r2SCAN meta-GGA predicts that P at the N position (site 2 of 3) in orthorhombic HfTi3N4 (space group Pmmm, orthorhombic) (dopant: P, 25%) has a density of states within about 0.4 eV of the Fermi level of 0.449 states/eV per atom.

HSE06@PBE gives the (11-20) surface of HgZnS2 (space group P3m1) (7.9 Å film) an electron affinity of 4.07 eV.